Computed values

MgLi6Cl8 Suzuki phase by r²SCAN+rVV10 => ΔEf -2.15 eV/atom
ZnHf23N12 (space group Pmm2) by r²SCAN => ΔEf -1.26 eV/atom
Ba2PO3N (space group Pnma) by r²SCAN => mass per unit volume 5.44 g/cc, ΔE vs. competing phases -69 meV atom⁻¹, E_coh per atom 5.56 eV/atom
InLu3 (space group #194) by r²SCAN => cell volume per atom 26.4 Å3/atom
HgAg2GeSeS3 (space group #7) by r²SCAN => cell volume per atom 23.9 Å3/atom
Mo2LiO4 (space group #74) by r²SCAN+U => shear modulus G 45 GPa, Young's modulus 115 GPa
(130) 6H-IrSrO3 surface (space group #15) by r²SCAN => specific surface energy 1.08 J m-2
(010) BeZnSi2N4 surface (space group #7) by band alignment in G0W0 (on r²SCAN's bands) => IP (G0W0) 7.98 eV, one-shot GW electron affinity at the most stable facet 1.38 eV
Mg3In2Se6 (space group R3) by r²SCAN+rVV10 => hydrogenic donor binding energy 42.0 meV, donor Bohr radius 20.4 Å, static permittivity εs in the screened Coulomb potential of a point charge 8.4
Rh16NbW7O48 (space group Fmmm) by r²SCAN => net spin moment 0.00 μB per atom
(010) V2Sc2O7 surface (space group #12) by r²SCAN+U+rVV10 => specific surface energy 1.13 J m-2
MoBi8Y7Ca8Se32 (space group #12) by HSEsol => cell volume per atom 27.9 Å3/atom
Sc2N (space group P-3m1) by r²SCAN => mass per unit volume 3.57 g/cc, ΔE vs. competing phases 50 meV atom⁻¹, E_coh per atom 5.70 eV/atom, N(EF) 0.45 per eV per atom
Co3Fe2Ge (space group #164) by r²SCAN => ΔEf -0.21 eV/atom
perovskite AlTi3N, compare: structure by RPBE => bandgap computed using the RPBE functional 0.00 eV
AgSr2O3 (space group #71) by r²SCAN => net spin moment 0.00 μB per atom
TiGeO4 (space group #65), Pd on the Ti site by the study of a defect (r²SCAN, against HSE06's band edges) => defect formation energy at mid-gap under the most favorable growth conditions 1.00 eV
SnFe3Mg4P16O48 (space group #2) by r²SCAN+U => shear modulus G 38 GPa, Young's modulus 95 GPa
Hg3MgS4 (space group #215) by HSE => ΔEf -0.57 eV/atom
Hf2B3 (space group R-3m) by r²SCAN+rVV10 => shear modulus G 168 GPa, Young's modulus 402 GPa
CaTl2Bi (space group P4/mmm), (111) surface by r²SCAN+rVV10 => specific surface energy 0.54 J m-2
(110) MoSi2-type PdTi2 surface (space group #139) by RPBE => DFT-RPBE adsorption energy E_ads of C 0.11 eV
Co5Fe4 (space group #139) by r²SCAN+rVV10 => cell volume per atom 11.2 Å3/atom
Pd3Se4 (space group Fd-3m), compare: mixture by RPBE against the same mixture relaxed again => ΔE_RPBE vs. competing-phase mixture 27 meV atom⁻¹
GaSrAs (space group #62) by RPBE => DFT-RPBE adsorption energy E_ads of H -0.01 eV
InAlTe2 (space group I4/mcm) by r²SCAN+rVV10 => mass per unit volume 5.44 g/cc, ΔE vs. competing phases -10 meV atom⁻¹, E_coh per atom 3.30 eV/atom
In4HgAs4Se (space group #160) by the study of doping limits (r²SCAN+rVV10, against HSE06's band edges) => CBM energy minus n-type Fermi-level pinning energy -0.65 eV, Fermi-level limit for hole doping, measured upward from the top of the valence band 0.71 eV
wurtzite-derived Mg2PN3, neutral Mg vacancy by r²SCAN => vacancy-induced Δμ_tot 1.79 μB
BeNi7C32O32 (space group R3) by r²SCAN+rVV10 => net spin moment 0.00 μB per atom
(001) NbScGe surface (space group #139) by r²SCAN => r2SCAN-calculated energy of nondissociative adsorption of H2 -0.19 eV
Zn2CdS3 (space group #36), neutral Zn vacancy by r²SCAN => vacancy-induced Δμ_tot 0.00 μB
Na2CdS2 (space group Ibam) by DD-RSH-CAM with spin-orbit coupling => theoretical DD-RSH-CAM direct–fundamental gap difference Eg,dir − Eg 0.00 eV